{"compound": "removal of one neutral hydrogen atom from gaseous SiHFClI⁻ to leave SiFClI⁻", "method": "ωB97M-V//ωB97X-D3(BJ)", "remark": "not checked against measurements", "ΔE_diss(0 K) [eV]": 1.54}
{"compound": "gas-phase dissociation SnMe2Br2⁺ → SnMeBr2⁺ + CH3", "method": "ωB97M-V//ωB97X-D3(BJ)", "remark": "not checked against measurements", "ΔE_diss(0 K) [eV]": 1.03}
{"compound": "the gas-phase dissociation SiHBrI2⁺ (rearranged) → SiHBrI⁺ + I", "method": "ωB97M-V//ωB97X-D3(BJ)", "remark": "not checked against measurements", "ΔE_diss(0 K) [eV]": 1.09}
{"compound": "gas-phase dissociation FNO2⁻ (much stretched) → FNO⁻ (much stretched) + O", "method": "ωB97M-V//ωB97X-D3(BJ)", "remark": "not checked against measurements", "ΔE_diss(0 K) [eV]": 3.41}
{"compound": "gas-phase dissociation GeF4(thf)⁺ (in loosely held pieces) → GeF3(thf)⁺ + F", "system": "thf: tetrahydrofuran", "method": "ωB97M-V//ωB97X-D3(BJ)", "remark": "not checked against measurements", "ΔE_diss(0 K) [eV]": 2.25}
{"compound": "gas-phase dissociation NHtBu⁻ → tBu + NH⁻", "system": "parent molecule: tert-butylaminyl radical", "method": "ωB97M-V//ωB97X-D3(BJ)", "remark": "not checked against measurements", "ΔE_diss(0 K) [eV]": 3.72}
{"compound": "gas-phase dissociation AlH(OtBu)⁺ (rearranged) → AlH⁺ + OtBu", "method": "ωB97M-V//ωB97X-D3(BJ)", "remark": "not checked against measurements", "ΔE_diss(0 K) [eV]": 5.08}
{"compound": "the gas-phase dissociation HfCl3(OCH2CF3)⁻ → HfCl3⁻ + OCH2CF3", "method": "ωB97M-V//ωB97X-D3(BJ)", "remark": "not checked against measurements", "ΔE_diss(0 K) [eV]": 4.98}